DFT results

crystal	case	theory	remark	Mo 3d5/2 core-level binding energy relative to E_F (calibrated against one experimental peak) [eV]	binding energy offset of the molybdenum 3d5/2 photoemission peak from the substrate's own peak [eV]
half-monolayer (2×1) phase of O in triply coordinated sites on Mo(110)	surface Mo atom (bonded to O and 10 Mo, and to C of the adsorbate; 1.1 Å below the adsorbate-free surface's top heavy atom) beside intact adsorbed tricarbonyl(1,3-cyclohexadiene)ruthenium, areal coverage of 0.89 per square nanometer	PBEsol ΔSCF on r2SCAN+rVV10 geometries	its lab check passed, but had no case like this; a bond of the surface opens	227.88	-0.01